First-principles data

When Cs2 F6 Na1 Sb1 (Fm-3m) is calculated with r2SCAN meta-GGA, the K0 is 37 GPa.
We ran r2SCAN+D4 on W2SeS3 (P63/mmc) and found that its magnetic moment is 0.00 μB/atom.
When Ca4 Hf1 N4 (Cmcm) is calculated with r2SCAN meta-GGA, the magnetic moment is 0.00 μB/atom.
We ran Boltzmann equation in r2SCAN on chalcopyrite CdGeAs2 (I-42d) (temperature: 300, grain: 50) and found that its orientation-averaged phonon thermal conductivity at room temperature from r²SCAN Boltzmann transport calculations is 7.33 W/m-K, its minimum principal component of κph(300 K) from the BTE at the r²SCAN level is 7.28 W/m-K, its κL anisotropy (max/min) at room temperature from the r²SCAN phonon BTE is 1.02, its ⟨Γ/ω⟩ (phonon BTE, r2SCAN, 300 K) is 1.30 %, its fraction of the phonon thermal conductivity carried by interband tunneling at room temperature (r2SCAN BTE) is 1.63 % and its isotropically averaged lattice contribution to the thermal conductivity for a crystallite size of 50 nm at room temperature (DFT, r2SCAN) is 2.3 W/m-K. In experiments on it, the thermal conductivity is 4.8 W/(m K) (chalcopyrite, 300 K).
When Mg2TaN3 (Cmc21) is calculated with HSE06 hybrid DFT, the calculated lowest direct bandgap is 4.33 eV and the calculated energy gap including spin-orbit interaction is 4.14 eV.
When a (001)-oriented surface of Be2 Cu6 Si3 (Ibam) is calculated with r2SCAN meta-GGA (remark: perhaps lowered by a distortion), the surface energy per unit area is 0.75 J/m^2.
We ran r2SCAN meta-GGA on Be1 Ru1 Sn1 Ti1 (F-43m) and found that its atomic volume is 14.7 Å³/atom.
When a (11-20)-oriented surface of Bi3 Pb4 (R-3) is calculated with r2SCAN+rVV10, the surface energy per unit area is 0.41 J/m^2.
When Ag2 Si1 Te4 Zn1 (I-4) (temperature: 600, bands: hse06, carriers: electrons, doping: 19) is calculated with phonons at Γ and the response to a field (r2SCAN+rVV10), the DC dielectric constant specified in the AMSET settings is 11.1 and the effective polar-mode energy Epo is 22 meV.
We ran r2SCAN meta-GGA on Cd1 Hg1 Sn2 Sr4 (R-3m) and found that its D_calc is 5.70 g/cm³, its energy relative to competing phases is 10 meV per atom and its crystal binding energy relative to isolated atoms is 2.58 eV/atom.
We ran r2SCAN meta-GGA on Al1 As2 Li1 Si7 (P3m1) and found that its shear modulus is 40 GPa and its Young's modulus of elasticity is 100 GPa.
We ran r2SCAN meta-GGA on Li2HfPd2Ag (P4/mmm) and found that its E_form is -0.48 eV/atom.